Calculations on ZrS2 [P63mc] ((0001) plane strained biaxially by +1%, remaining dimensions unchanged) with SCAN+rVV10 yield an electron effective mass m* of 0.77 m_e.
With HSE06 hybrid DFT, we obtain for Ca2UAs2O10 [C2/m] a ρ of 4.930 g/cm^3, a nearest-neighbor distance averaged over all atoms of 1.769 Å, a lattice constant a of 11.93 Å, a unit-cell parameter b of 5.777 Å, a unit-cell parameter c of 6.545 Å and a conventional unit cell angle β of 110.3 °.